DFT results

Within optB88-vdW//rev-vdW-DF2, MoO2Cl* dissociation to MoOCl* + O* at the (321) surface of molybdenum (remark: this method puts whole depositions too far uphill) is found to have a reaction energy (each species adsorbed separately) of -0.38 eV.
scission of surface-bound Ru(PF2)(PF3) into surface-bound Ru(PF3) and PF2 on Ru(0001) was studied in rev-vdW-DF2 (remark: this method puts whole depositions too far uphill; a bond is so stretched that an adsorbate may be little more than its pieces; a ligand is bound by another atom than usual), where its reaction energy (each species adsorbed separately) equals -0.07 eV.